gaseous ZrCl(NH2)2⁺, cation of: diamidochlorozirconium by ωB97M-V//ωB97X-D3(BJ) → ground-state multiplicity 1
O3 adsorbed on bare β-Si3N4(0001), coverage 0.67 per nm², reacted: split into O (on Si) and O2 (on N and Si), 1 O-O bond opened by RPBE-D3//r2SCAN+rVV10 (remark: not checked against measurements; the surface is metastable, as it has a lower form; other products may be lower) → reactive chemisorption energy, gas-phase reference (negative = exothermic) -4.79 eV